First-principles data

LiFe₆Ge₄ (space group #166) by r²SCAN → iron 3d density of states at the Fermi energy per eV per iron atom 0.44, germanium 4s density of states at the Fermi energy per eV per germanium atom 0.031, germanium 4p density of states at the Fermi energy per eV per germanium atom 0.19
Fe6NiGa2 (space group Immm) by r²SCAN → total magnetic moment per atom 1.8 μB/atom
PdPtBi (space group #12) by r²SCAN → ε′(633 nm) -10, imaginary part of the dielectric function at 633 nm 21
HfAl₄C₄ (space group #164) by r²SCAN → unscreened Drude ħω_p 1.82 eV, lowest of the three principal unscreened plasma energies 0.39 eV, energy of the lowest plasmon mode 20.21 eV, solar absorptance α_s (opaque) 71 %, visible light transmission (VLT) through a 10 nm film 50 %, hyperbolic window width 0.33 eV
Ag2BiCl5 (space group C2/c) by r2SCAN+rVV10 → average net Bader charge per Ag atom 0.63 e, average net Bader charge per Bi atom 1.75 e, average net Bader charge per Cl atom -0.60 e
Na6SrI8 (space group Fm-3m) by r2SCAN+rVV10 → bulk modulus K 16 GPa
Nb₂Co₃Ir₃ (space group #187), 193Ir Mössbauer resonance by r²SCAN → δ_IS (Ir, rel. to Ir metal) 1.21 mm/s
Ba6Pt2AgAu (space group R3) by r²SCAN → density of states at the Fermi level with spin-orbit coupling 0.45 per eV per atom